Compound & Symmetry & Functional & Result \\
\hline
LaAgZn$_3$ & P6$_3$/mmc & r²SCAN & smallest zinc–zinc separation d$_{min}$ 2.61 Å; nearest-neighbour Ag–Zn distance 2.62 Å; nearest-neighbour La–Zn distance 3.20 Å \\
BaAlAs$_2$ & Immm & r2SCAN+rVV10 & nearest-neighbour Al–As distance 2.46 Å; nearest-neighbour Ba–As distance 3.28 Å \\
La$_4$Cu$_2$Au$_5$ & P2/m & r²SCAN & smallest copper–copper separation d$_{min}$ 2.36 Å; nearest-neighbour Cu–Au distance 2.59 Å; smallest gold–gold separation d$_{min}$ 2.84 Å; nearest-neighbour La–Au distance 3.10 Å \\
Ca$_2$Au$_6$Al$_3$ & R$\bar{3}$c & r²SCAN & nearest-neighbour Au–Al distance 2.57 Å; nearest-neighbour Ca–Au distance 3.18 Å \\
CaCuMg6O8 & P4/mmm & r²SCAN & nearest-neighbour Cu–O distance 1.97 Å; nearest-neighbour Mg–O distance 2.04 Å; nearest-neighbour Ca–O distance 2.17 Å \\
Ni$_8$ZnSi$_2$ & C2/m & r²SCAN & nearest-neighbour Ni–Si distance 2.26 Å; nearest-neighbour Ni–Zn distance 2.38 Å \\
UB12H12 & P31c & r²SCAN & nearest-neighbour B–H distance 1.20 Å; nearest-neighbour U–H distance 2.50 Å \\
GdCu2Ge2 & I4/mmm & r²SCAN & nearest-neighbour Cu–Ge distance 2.42 Å; nearest-neighbour Gd–Ge distance 3.13 Å \\